Simulation summary

crystal; symmetry; case; functional; result
Zr3Pb; P63/mmc; -; HSE06 hybrid DFT; electronic DOS in a window of about ±0.2 eV centered on the Fermi energy 0.723 states/eV per atom
AgBPbO4; I-4, #82; -; DFT (PBEsol); electronic DOS in a window of about ±0.2 eV centered on the Fermi energy 0.303 states/eV per atom
L12 TaIr3; Pm-3m, #221; external pressure of 2 GPa; DFT (PBEsol); "electronic DOS in a window of about ±0.2 eV centered on the Fermi energy 0.358 states/eV per atom; mean carrier speed at the Fermi energy 6.172 10⁵ m/s"
LuScZnIn; I4/mmm; +3% biaxial strain in the (110) plane; DFT (PBEsol); "electronic DOS in a window of about ±0.2 eV centered on the Fermi energy 0.767 states/eV per atom; total energy per atom referenced to zero strain 9.922 meV per atom; average in-plane stress (tensile positive) 2.511 GPa"